La2IrPdP2O2 (space group P-4m2) / r²SCAN / shortest Ir–P bond length 2.38 Å / shortest La–O bond length 2.38 Å / shortest Pd–P bond length 2.38 Å
TiRhPdCu (space group #216) / r²SCAN / shortest Rh–Cu bond length 2.62 Å / shortest Ti–Pd bond length 2.62 Å / shortest Ti–Rh bond length 2.62 Å
Sr2Ge2Bi (space group P4/mbm) / r²SCAN+rVV10 / shortest Ge–Ge distance 2.50 Å / shortest Ge–Bi bond length 3.16 Å / shortest Sr–Ge bond length 3.26 Å
LaNi4Sb2 (space group #136) / r²SCAN / shortest Ni–Ni distance 2.50 Å / shortest Ni–Sb bond length 2.58 Å / shortest La–Sb bond length 3.07 Å
CoIr5Al6 (space group #65) / r²SCAN / shortest Co–Al bond length 2.53 Å / shortest Ir–Al bond length 2.54 Å
Cs5Au4Br (space group #71) / r²SCAN / shortest Cs–Au bond length 3.63 Å / shortest Cs–Br bond length 3.64 Å
FrSbCl4 (space group C2/m) / r²SCAN+rVV10 / shortest Sb–Cl bond length 2.42 Å / shortest Fr–Cl bond length 3.50 Å
YNiGa3Al (space group #63) / r²SCAN / shortest Ni–Al bond length 2.30 Å / shortest Ni–Ga bond length 2.39 Å / shortest Ga–Al bond length 2.84 Å / shortest Y–Al bond length 2.96 Å
Ca3EuPt2Si6 (space group #191) / r²SCAN / shortest Si–Si distance 2.36 Å / shortest Pt–Si bond length 2.37 Å / shortest Eu–Si bond length 3.18 Å / shortest Ca–Pt bond length 3.19 Å
C11H15BF2 (space group #2) / r²SCAN+rVV10 / shortest C–H bond length 1.09 Å / shortest B–F bond length 1.33 Å / shortest C–C distance 1.40 Å
zinc selenite (space group #14) / r²SCAN / shortest Se–O bond length 1.68 Å / shortest Zn–O bond length 1.96 Å
NaCrCl4 (space group #15) / r²SCAN+U+rVV10 / shortest Cr–Cl bond length 2.31 Å / shortest Na–Cl bond length 2.68 Å
NbO2I (space group Pnma) / r²SCAN+rVV10 / shortest Nb–O bond length 1.79 Å / shortest Nb–I bond length 2.96 Å
Rb4CeO4 (space group #2) / r²SCAN / shortest Ce–O bond length 2.11 Å / shortest Rb–O bond length 2.81 Å
Sr3La2UN6 (space group #12) / r²SCAN / shortest U–N bond length 2.25 Å / shortest La–N bond length 2.59 Å / shortest Sr–N bond length 2.64 Å
RbRuIrAs2 (space group #119) / r²SCAN / shortest Ir–As bond length 2.43 Å / shortest Ru–As bond length 2.43 Å / shortest Rb–As bond length 3.59 Å
TaMo2B4 (space group #71) / r²SCAN / shortest B–B distance 1.81 Å / shortest Mo–B bond length 2.31 Å / shortest Ta–B bond length 2.40 Å
Sc2Ni3Pt3 (space group Pmmm) / r²SCAN / shortest Ni–Pt bond length 2.65 Å / shortest Sc–Ni bond length 2.68 Å
La7GeBi2N2 (space group #139) / r²SCAN+rVV10 / shortest La–N bond length 2.42 Å / shortest La–Ge bond length 3.41 Å / shortest La–Bi bond length 3.42 Å
K3ReH8 (space group I-42m) / r²SCAN / shortest Re–H bond length 1.70 Å / shortest K–H bond length 2.61 Å
Ba2La4CuPtO10 (space group #65) / r²SCAN+U / shortest Cu–O bond length 1.95 Å / shortest Pt–O bond length 2.01 Å / shortest La–O bond length 2.33 Å / shortest Ba–O bond length 2.95 Å
TaNb2Al2 (space group #127) / r²SCAN / shortest Al–Al distance 2.48 Å / shortest Nb–Al bond length 2.63 Å / shortest Ta–Al bond length 2.76 Å
RhAgSn4 (space group #140) / r²SCAN / shortest Rh–Sn bond length 2.84 Å / shortest Rh–Ag bond length 2.89 Å
K3PaTa2O9 (space group P-3m1) / r²SCAN / shortest Ta–O bond length 1.99 Å / shortest Pa–O bond length 2.17 Å / shortest K–O bond length 2.88 Å
CoRhIrPt (space group #99) / r²SCAN / shortest Co–Ir bond length 2.60 Å / shortest Co–Pt bond length 2.64 Å / shortest Rh–Ir bond length 2.67 Å
ZrSnS4 (space group #12) / r²SCAN+rVV10 / shortest Sn–S bond length 2.56 Å / shortest Zr–S bond length 2.56 Å
MnRuIrSn (space group #216) / r²SCAN / shortest Mn–Ir bond length 2.71 Å / shortest Mn–Ru bond length 2.71 Å / shortest Ru–Sn bond length 2.71 Å
Mo4ZnAlC2 (space group #187) / r²SCAN / shortest Mo–C bond length 2.10 Å / shortest Mo–Al bond length 2.77 Å / shortest Mo–Zn bond length 2.78 Å
Ca3Cu7Zn2 (space group #166) / r²SCAN / shortest Cu–Zn bond length 2.51 Å / shortest Cu–Cu distance 2.56 Å / shortest Ca–Cu bond length 3.00 Å / shortest Ca–Zn bond length 3.00 Å
Cs2SnI2Br4 (space group #139) / r²SCAN+rVV10 / shortest Sn–Br bond length 2.64 Å / shortest Sn–I bond length 2.84 Å / shortest Cs–Br bond length 3.90 Å
vacancy-ordered double perovskite Cs2CrI6 (space group Fm-3m) / r²SCAN+U+rVV10 / shortest Cr–I bond length 2.74 Å / shortest Cs–I bond length 4.00 Å
YNbPt6 (space group #123) / r²SCAN / shortest Nb–Pt bond length 2.77 Å / shortest Pt–Pt distance 2.77 Å / shortest Y–Pt bond length 2.85 Å